{"compound": "Cu3TaTe4", "space_group": "P-43m", "system": "interstitial Te", "method": "r2SCAN+rVV10 with HSE06 band edges", "remark": "further charges may be stable", "emission bandwidth at 300 K for electron capture by a center of charge +1 [eV]": 0.17}
{"compound": "ordered Mg0.5Zn0.5O", "space_group": "R-3m, No. 166", "system": "missing Zn atom, in the growth limit that most favours this defect", "method": "r2SCAN with HSE06 band edges", "formation energy with the Fermi level at midgap [eV]": 1.13}
{"compound": "C15 LaMg2", "space_group": "Fd-3m", "system": "(111) surface, ending in half a plane of La over Mg", "method": "r2SCAN", "electron work function [eV]": 3.09}
{"compound": "lanthanum molybdenum oxide La2Mo2O7", "space_group": "Pnnm, No. 58", "system": "(001) surface, terminated by La2Mo2O7 over La2Mo2O7", "method": "r2SCAN", "surface energy per unit area [J/m2]": 1.28}
{"compound": "strontium gallium aluminum sulfide SrGaAlS4", "space_group": "P4/nbm, No. 125", "system": "Sr-site Ho", "method": "r2SCAN with HSE06 band edges", "remark": "further charges may be stable", "number of unpaired electrons outside 4f shells in charge state +1": 0.00, "number of unpaired electrons outside 4f shells in charge state 0": 1}
{"compound": "uranium molybdenum silicide U2Mo3Si4", "space_group": "P2_1/c, No. 14", "system": "(001) surface, terminated by a half layer of Mo over U", "method": "r2SCAN", "Δz of surface Mo (positive away from the slab center) [Å]": -0.45}
{"compound": "niobium silicide Nb3Si2", "space_group": "P4/mbm, No. 127", "system": "(100) surface, terminated by Nb over Si and, on the other side, terminated by Si over Nb", "method": "r2SCAN", "average surface energy [J/m2]": 2.41, "average tensile surface stress (τ_11 + τ_22)/2 [N/m]": 2.4}
{"compound": "Br1 N1 Th1", "space_group": "P4/nmm, No. 129", "system": "missing Br atom", "method": "r2SCAN+rVV10 with HSE06 band edges", "remark": "further charges may be stable", "FWHM at 300 K of the luminescence from hole capture by a centre of charge 0 [eV]": 0.43}